3C-SiC, Mg_Si, charge -2, no free-carrier scattering
functional: r2SCAN + T-matrix and Boltzmann transport
remark: this method missed its lab check on dopants that give free carriers; the defect's scattering is probably a little low; may not be converged in the phonon mesh
lattice thermal conductivity (LTC) with 1 × 10^17 defects/cm^3 at T = 300 K: 505 W/(m K)
300 K lattice thermal conductivity at a defect density of 1E18 cm-3: 500 W/(m K)
lattice thermal conductivity κl (300 K, 1e19 defects/cm³): 465 W/(m K)
kph (300 K, defect conc. 1e20 cm⁻³): 340 W/(m K)
lattice thermal conductivity (LTC) with 1 × 10^21 defects/cm^3 at T = 300 K: 185 W/(m K)

reaction Mo((CH3)3CN)2(N(CH3)2)2* → Mo((CH3)3CN)2(CH3NCH2)(N(CH3)2)* + H* on Mo(110) precovered with 9.1 H per nm², 1.75 nm² cell
functional: RPBE//rev-vdW-DF2
transition-state level on the energy profile, with the gas-phase reactant as zero: 0.65 eV
transition-state energy relative to that on the clean surface, both referenced to the gas phase: 0.61 eV

NH2/NH-terminated amorphous Si3N4 (4.3 NH2/nm², 4.3 NH/nm²), reaction [C4H10N]H* + HfCp(NMe2)3 → [C4H10N]Hf(C5H5)(NMe2)2* + HNMe2 (HfCp(NMe2)3 = (cyclopentadienyl)tris(dimethylamido)hafnium) at a full inhibitor layer of butylamine (bound by BuNH2 → C4H11N*; 1.7 per nm²), 1.16 nm² cell, gas at 10 Pa
functional: transition-state theory on HSE06-D3(BJ)//r2SCAN+rVV10
remark: not checked against measurements; a product has no bond to the surface, and might desorb; an unconfirmed saddle; its edge-sharing tetrahedra may be unusually reactive; one patch of a glass that a learned potential made; other bonds change too; the slab has a lower form; with estimated vibrations
log10(net TOF / s⁻¹) at 150 °C, without competing reactions: -2.7
log10(net TOF / s⁻¹) at 250 °C, without competing reactions: -2.9
log10(net TOF / s⁻¹) at 350 °C, without competing reactions: -2.9

Cl on O's site in amorphous In-Ga-Zn oxide (In:Ga:Zn = 2:1:2), at an O site originally bonded to Ga at 1.94 Å, Zn at 1.98 Å, Zn at 1.99 Å, In at 2.22 Å
functional: r²SCAN
remark: a learned potential made the glass; not checked against measurements; one site in one model; in a larger cell the conduction band may take its electrons; includes a lasting rearrangement of the glass
(+1/-1) CTL below the CBM: -1.00 eV

N2O adsorbed on bare Cu2O(111), coverage 0.81 per nm², intact
functional: r2SCAN+rVV10
remark: distant slab atoms move, so it may depend on the cell's size; the surface is metastable, as it has a lower form
adsorbate binding energy Eb (more negative = stronger binding): -0.77 eV

amorphous In-Ga-Zn oxide (In:Ga:Zn = 1:2:1), O atom (bonded to 1 In and 2 Ga; 3.50 Å from the defect) at an O vacancy (charge +2; the missing O was bonded to 1 In and 2 Ga; nearest metals Ga at 2.0 Å, In at 2.4 Å, Ga at 2.6 Å, Zn at 2.6 Å and In at 3.2 Å)
functional: HSE06 on r2SCAN geometries
remark: such values missed their lab check; a learned potential made the glass; includes a lasting rearrangement of the glass
¹⁷O C_Q: 3.95 MHz

CH3C adsorbed on Al-terminated Al3Ta(110)
functional: RPBE//rev-vdW-DF2
remark: the same calculation in rev-vdW-DF2 missed its lab check
formation energy relative to CH4(g) and H2(g): 2.71 eV

InGaZnO4 (indium gallium zinc oxide) (P2/m), Hf_In-O_i complex, Ga and Zn ordered in rows, charge 0, spin 1/2, on the In site with 6 O at a mean 2.19 Å, about Cs symmetry, nucleus: In with 6 O at 2.13 to 2.28 Å, 3.04 Å from the atom with the most spin, mean of 2 alike
functional: r2SCAN on HSE06 geometries
remark: this charge is never the stable one
¹¹⁵In nuclear quadrupole coupling constant: -184 MHz
net unpaired spin inside the atomic Voronoi polyhedron: -0.001 electrons

amorphous InZnO_x (In/Zn = 1/2), Zn atom (bonded to 4 O; 3.52 Å from the defect) at an O vacancy holding one H (charge +1; as H on metal; the missing O was bonded to 2 In and 2 Zn; nearest metals Zn at 2.0 Å, Zn at 2.1 Å, In at 2.1 Å, In at 2.4 Å and Zn at 3.4 Å)
functional: HSE06 on r2SCAN geometries
remark: such values missed their lab check; a learned potential made the glass
⁶⁷Zn C_Q: -17.2 MHz

adsorbate-free (010) face of NiSi (Miller indices referred to the Pnma cell with b shortest), MoCl5 adsorbed on a full inhibitor layer of aniline (bound by aniline → C6H6N* + H*; 2.7 per nm²), less one molecule per cell,, 1.13 nm² cell, gas at 10 Pa
functional: transition-state theory on optB88-vdW//r2SCAN+rVV10
remark: not checked against measurements; the slab has a lower form; with estimated vibrations
log10 of the equilibrium site occupancy (fraction of sites) by the intact molecule at 400 °C, neglecting reactions: 0.0

GeS2 glass, reaction Ge-S + HF → Ge-F + H-S of one molecule with one Ge-S bond, lowest found in a search over such bonds
functional: PBE0-D3(BJ) on r2SCAN+rVV10 geometries
remark: the same calculation in r2SCAN+rVV10 missed its lab check on reaction energies; a learned potential made the glass; the attacked bond doesn't fully break
reaction energy relative to the gas-phase molecule and the pristine glass (negative = exothermic): -0.70 eV

ZB GaAs, v_Ga-H_i complex, charge -2, atom: As with 3 Ga at 2.41 to 2.42 Å, 2.2 Å from the defect
functional: HSE06 ΔSCF on r2SCAN geometries
remark: such values missed their lab check; one k-point can split like atoms by about 0.3 eV
ΔEB(As 3d) relative to the perfect crystal: -1.15 eV

In_Al in RuAl(100) (Al termination, depth 2.8 Å)
functional: BEEF-vdW on rescaled rev-vdW-DF2 geometries
remark: the same calculation in rev-vdW-DF2 missed its lab check on pure metals
substitutional impurity formation energy (μ_In set by gaseous InH3 minus 3/2 H2, μ_Al by bulk solid Al): 0.04 eV
segregation energy relative to the equivalent site 5.8 Å below the surface (negative if this site is favored): -0.10 eV

gas-phase reaction NbF5(OH2) → NbF5 + H2O
functional: PBE0-D3(BJ)
remark: not checked against measurements
bond dissociation enthalpy at 298 K: 72.1 kJ/mol
entropy change of the reaction at 298 K and 1 bar: 128 J/(mol K)

fluorinated rutile SnO2(110) slab with 4.7 singly coordinated and 4.7 bridge-bonded F atoms per nm² of surface, surface F atom (bonded to 2 Sn; 0.8 Å below the surface's top heavy atom; one of 6 alike)
functional: PBEsol ΔSCF on r2SCAN+rVV10 geometries
remark: its lab check passed, but had no case like this
F 1s ionization potential (IP, relative to vacuum, aligned to one experimental line): 693.17 eV

wurtzite GaN with In on 8.33% of the cation sites, (0001) film at +3% biaxial strain, one quasi-random Ga44In4N48 cell, single domain
functional: LDA
remark: the same calculation in r2SCAN+rVV10 missed its lab check
d33,f (clamped film, out-of-plane): 3.74 pm/V

ordered Hf0.5Zr0.5O2 (Pc), Al_Hf-v_O complex, polar orthorhombic phase, Hf and Zr in alternate (001) planes, charge 0, spin 1/2, on the O site with 2 Hf and 2 Zr at a mean 2.19 Å, about C1 symmetry, nucleus: Hf with 6 O at 2.03 to 2.21 Å, with the most spin
functional: HSE06
remark: hardly checked against measurements for such a metal; the isotropic part lacks core polarization
principal component of A(¹⁷⁷Hf) with the smallest absolute value: 112 MHz
¹⁷⁷Hf A-tensor eigenvalue of intermediate magnitude: 119 MHz
hafnium-177 hyperfine interaction tensor eigenvalue farthest from zero: 146 MHz

reaction cyclo[CH(Si)CHCHCHCH]* → (Cp)* + Si* on Sc/Si-terminated ScSi(010) (axes c < a < b)
functional: harmonic transition-state theory on RPBE//rev-vdW-DF2
remark: the program warned about an electronic state; the saddle has no imaginary mode on a rigid slab
log10 of the site-normalized backward rate constant in s⁻¹ at unit coverages, 300 °C: -3.5

extra aluminum atom in sp² amorphous BN, charge +1, mean over cells' lowest sites
functional: r²SCAN
remark: the glass is a bond-switching model
electrons lost by Al according to Bader charge analysis: 2.42 e
net spin moment: 0 μB

wurtzite GaN (P63mc), vacancy of Ga next to a vacancy of N, charge +3, spin 3/2, about Cs symmetry, nucleus: Ga with 4 N at 1.93 to 1.95 Å, 1.94 Å from the atom with the most spin, mean of 2 alike
functional: HSE06
remark: a state with opposed spins is lower; the ground state is unsure; the isotropic part lacks core polarization
isotropic hf interaction constant a of ⁶⁹Ga: -33.4 MHz
⁶⁹Ga anisotropic hyperfine parameter b (A∥ = a + 2b): -0.33 MHz

In-Ga-Zn oxide (amorphous, 2:1:1 metal atomic ratio), O atom (bonded to 2 In and 2 Ga; 2.52 Å from the defect) at interstitial H (charge -1; as H on metal; nearest metals In at 1.9 Å, In at 2.0 Å, Ga at 3.2 Å, Ga at 3.3 Å and In at 3.3 Å)
functional: LAK on r2SCAN geometries
remark: such values missed their lab check; a learned potential made the glass; usually not the lowest form at this charge
¹⁷O C_Q: 4.03 MHz

the aqueous oxidation of the Si-Si bond of Si(SiH3)(OH)2-SiH3 (a cluster model of silicon) by H2O2, 3 further explicit waters, etchant at 1 mol/L, multistep oxidation
functional: LC-ωPBE-D3(BJ)/SMD//B3LYP-D4
remark: this method missed its lab check; in ωB97M-V/SMD it lies below a neighboring minimum, so is no barrier from that side
ΔG at 25 °C from the separated reactants to the first transition state (Si–O bond formation with hydrogen transfer): 69.8 kJ/mol

elementary step cyclo[CH(SiCl)CHCHCHCH]* → C5H5* + SiCl* on hexagonal MoSi2(10-11) (Si termination)
functional: harmonic transition-state theory on optB88-vdW//rev-vdW-DF2
remark: the same calculation in rev-vdW-DF2 missed its lab check on barriers
log10 kf(200 °C) in s⁻¹: 2.9
log10 kf(300 °C) in s⁻¹: 4.8
log10 kf(400 °C) in s⁻¹: 6.1
log10 of the site-normalized backward rate constant in s⁻¹ at unit coverages, 300 °C: 6.8

gas-phase reaction AlMe2(NHtBu) → AlMe2 + NHtBu
functional: a collision-limit estimate on CCSD(T)//PBE0-D3(BJ)
remark: not checked against measurements
log10 of an upper bound on the high-pressure rate constant in s⁻¹ at 200 °C: -27.6
log10 of an upper bound on the high-pressure rate constant in s⁻¹ at 300 °C: -19.3
log10 of an upper bound on the high-pressure rate constant in s⁻¹ at 400 °C: -13.5

gas-phase ligand-exchange reaction GeCl4 + SiH2I2 → GeCl3I + SiH2ClI
functional: PW6B95-D3(BJ)//ωB97X-D3(BJ)
remark: not checked against measurements
ΔH_rxn at 298 K: -22.4 kJ/mol

vacant O site near the boundary between non-crystalline Al2O3 and non-crystalline SiO2, 3.7 Å into the amorphous Al2O3 from interface 1, at a site bonded to 3 Al
functional: HSE06
remark: one site in one model; a metastable level; this method missed its lab check
Et − Ev (+1/0), a-Al2O3: 2.57 eV
(+1/0) charge transition level below the CBM of amorphous Al2O3: 2.87 eV
Et − Ev (+1/0), a-SiO2: 3.08 eV
(+1/0) charge transition level below the CBM of amorphous SiO2: 4.39 eV

pair of neutral Rh and Ba atoms in vacuum, lowest electronic state found, spin-unrestricted
functional: scalar-relativistic r2SCAN
twice the total spin projection (2S_z) at 0.35 Å: 1
twice the total spin projection (2S_z) at 0.4 Å: 1
twice the total spin projection (2S_z) at 0.45 Å: 1
twice the total spin projection (2S_z) at 0.5 Å: 1
twice the total spin projection (2S_z) at 0.6 Å: 3
twice the total spin projection (2S_z) at 0.7 Å: 3

Si2ON2 (Cmc21), vanadium-on-Si substitution
functional: DD-RSH-CAM
remark: this method missed its lab check on levels
ZPL position for electron capture by a center of charge 0: 4.48 eV
relaxation energy for electron capture in charge state 0: 1.07 eV
average phonon energy ⟨ħω⟩ for electron trapping at a defect of charge 0: 119 meV
lower bound on the Huang–Rhys factor S for electron capture in charge state 0: 9.0
classical activation energy for non-radiative electron capture by a centre of charge 0: 2.71 eV
photoluminescence peak energy for radiative recombination of a conduction-band electron with the defect in charge state 0: 3.41 eV

amorphous InZnO_x (In/Zn = 1/5), O atom (bonded to 4 Zn; 3.48 Å from the defect) at interstitial H (charge +1; as a hydroxyl; nearest metals Zn at 2.4 Å, Zn at 2.4 Å, Zn at 2.4 Å, Zn at 2.5 Å and Zn at 2.5 Å)
functional: r²SCAN
remark: such values missed their lab check; a learned potential made the glass; the sign means little, as η is near 1
¹⁷O C_Q: 1.45 MHz
asymmetry ηQ of the quadrupole coupling tensor: 0.90

OsCp2 adsorbed on hydroxylated α-Al2O3(0001), with 15.3 bridging OH per nm², coverage 0.73 per nm², intact
functional: r2SCAN+rVV10
min. nonbonded d(Os···H), Os in adsorbate, H in surface: 3.01 angstrom
largest adsorption-induced change in Os-C bond length: 0.017 angstrom

a-SiOCN containing 11 at.% H (Si40O40N18C10H14 cell), reaction Si-C + NH3 → Si-NH2 + H-C of one molecule with one Si-C bond, at one 1.98 Å bond picked for a low transition state and for a low product, with the attacked Si bonded to 2 O, 1 N and 1 C, and the leaving C to 2 H and 2 Si at angles of 97°, 109° and 140° to the bond
functional: transition-state theory on r2SCAN+rVV10
remark: not checked against measurements; the glass is a bond-switching model; other bonds change too; may be several orders of magnitude too high; includes the molecule's move from another atom, where it may react more easily; rough, as the saddle's unstable mode wasn't resolved; no tunnelling or back reaction
log10 of the first-order rate constant in s⁻¹ at 25 °C for a molecule adjacent to the bond: 3.5

reaction CO2* → CO* + O* on Al/Ni-terminated NiAl(110) precovered with 8.5 CO per nm², 0.94 nm² cell
functional: RPBE//rev-vdW-DF2
remark: not checked against measurements; the surface itself rearranges
surface reaction energy ΔE, each adsorbate in its own cell: 0.48 eV